clean W(110) surface, surface W atom (bonded to 10 W, and to O and Ru of the adsorbate; 0.1 Å above the adsorbate-free surface's top heavy atom; one of 2 alike) beside reacted RuO4 (split into Ru (on W) and 4 × O (on W)), 0.88 nm⁻² coverage; r²SCAN+rVV10 (remark: other products may be lower); min. W-W bond distance 2.70 Å; max. W-W bond distance 3.19 Å; d(W–O_ads) 2.08 Å; d(W–Ru_ads) 2.78 Å